compound, space group, functional, result
PdAu3H, P4/nmm, r2SCAN meta-GGA, rms Fermi velocity 10.15 10⁵ m/s; a-axis plasma energy ħω_p 6.97 eV; plasma frequency along the b axis 6.97 eV; c-axis plasma frequency 6.49 eV
theta-dinickel silicide, P6_3/mmc, r2SCAN meta-GGA, rms Fermi velocity 4.65 10⁵ m/s; a-axis plasma energy ħω_p 5.87 eV; plasma frequency along the b axis 5.87 eV; c-axis plasma frequency 4.58 eV
GeSi4W7, P4/nmm, r2SCAN meta-GGA, rms Fermi velocity 3.44 10⁵ m/s; a-axis plasma energy ħω_p 2.75 eV; plasma frequency along the b axis 2.75 eV; c-axis plasma frequency 2.55 eV
ReRuB4, P-6m2, r2SCAN meta-GGA, rms Fermi velocity 5.47 10⁵ m/s; a-axis plasma energy ħω_p 3.59 eV; plasma frequency along the b axis 3.59 eV; c-axis plasma frequency 5.05 eV
S4Sc3, Cmmm, r2SCAN meta-GGA, rms Fermi velocity 6.40 10⁵ m/s; a-axis plasma energy ħω_p 3.27 eV; plasma frequency along the b axis 3.84 eV; c-axis plasma frequency 3.95 eV
N4Sc3Ti, Cmmm, r2SCAN meta-GGA, rms Fermi velocity 7.36 10⁵ m/s; a-axis plasma energy ħω_p 4.71 eV; plasma frequency along the b axis 4.68 eV; c-axis plasma frequency 4.89 eV
Cu3GaZn2, P-3m1, r2SCAN meta-GGA, rms Fermi velocity 13.73 10⁵ m/s; a-axis plasma energy ħω_p 8.86 eV; plasma frequency along the b axis 8.86 eV; c-axis plasma frequency 8.27 eV
NbRu3Ta2, Pmma, r2SCAN meta-GGA, rms Fermi velocity 4.75 10⁵ m/s; a-axis plasma energy ħω_p 2.60 eV; plasma frequency along the b axis 5.05 eV; c-axis plasma frequency 4.82 eV
Cu5Te4, P-3m1, r2SCAN meta-GGA, rms Fermi velocity 4.33 10⁵ m/s; a-axis plasma energy ħω_p 3.15 eV; plasma frequency along the b axis 3.15 eV; c-axis plasma frequency 1.95 eV
GaNTi3, Pm-3m, r2SCAN meta-GGA, rms Fermi velocity 1.59 10⁵ m/s; a-axis plasma energy ħω_p 1.91 eV; plasma frequency along the b axis 1.91 eV; c-axis plasma frequency 1.91 eV
CaSiZn, P6_3/mmc, r2SCAN meta-GGA, "rms Fermi velocity 3.61 10⁵ m/s; plasma frequency anisotropy ω_p,mid/ω_p,min 1.4"
AgGa3, Pm-3m, r2SCAN meta-GGA, rms Fermi velocity 14.07 10⁵ m/s; a-axis plasma energy ħω_p 10.49 eV; plasma frequency along the b axis 10.49 eV; c-axis plasma frequency 10.49 eV